First-principles data

The (11-20) surface of KInO2 (space group P63/mmc) (5.0 Å film) was studied in HSE06, where its calculated E$_{g}$ (direct) equals 3.217 eV.
Within optB88-vdW, a neutral Pt vacancy in CaPdPtGe2 (space group I-4m2) (25-atom cell, from the pure elements) is found to have a defect formation enthalpy ΔH$_{f}$ of 1.1 eV.